DFT results

| formula | symmetry | method | ΔEf [eV atom⁻¹] |
|---|---|---|---|
| La2MgZn4In3 | P-4m2 | DFT (r2SCAN) | -0.45 |
| Mn₅Ga₂Al | I4/mmm | DFT (r2SCAN) | -0.20 |
| Na3InBr4 | P2/c | r2SCAN+rVV10 | -1.50 |
| Ti3IrN | Pm-3m | DFT (r2SCAN) | -1.22 |
| RbAgAl₂Cl₈ | P3̄ | r2SCAN+rVV10 | -1.78 |
| ZnP3O9 | Cc | DFT (r2SCAN) | -2.01 |
| LaSi10 | P63/mmc | DFT (r2SCAN) | 0.09 |
| SrNi4As2 | R-3m | DFT (r2SCAN) | -0.50 |
| Zr₂TiAu | P4₂/mmc | DFT (r2SCAN) | -0.34 |
| La4Ni3Ru | Pmm2 | DFT (r2SCAN) | -0.25 |
| LiBaYBr₆ | P3̄1c | r2SCAN+rVV10 | -2.15 |
| Na4Mn3CrS8 | C2/m | DFT (r2SCAN) | -1.16 |